At the PET-OMat-S (machine-learned potential) level, rhombohedral CuCoRu2 [R-3m] shows an E_f of 0.23 eV atom⁻¹. According to SevenNet-l3i5 (machine-learned potential), hexagonal Li2Ca2SbBi [P-6m2] has a compression modulus of 34 GPa.